First-principles data

| formula | case | functional | remark | transition-state energy (relative to the separated reactants) [eV] | activation barrier (from the adsorbed state) [eV] | reaction energy (from the separated reactants to the adsorbed products) [eV] | reaction energy (from the separated reactants to the separated products) [eV] |
|---|---|---|---|---|---|---|---|
| amorphous SiO2 with 4.1 OH per nm² | reaction O-[C3H9Si]* + Hf(OtBu)4 → O-Hf(OtBu)3* + [C3H9Si]OtBu (Hf(OtBu)4 = tetrakis(tert-butoxo)hafnium) at a full inhibitor layer of (dimethylamino)trimethylsilane (bound by SiMe3(NMe2) + H* → SiC3H9* + C2H7N; 2.8 per nm²), 1.45 nm² cell | ωB97M-V//r²SCAN+rVV10 | not checked against measurements; one patch of a glass that a learned potential made; the slab has a lower form | 1.57 | 2.51 | 1.20 | -0.33 |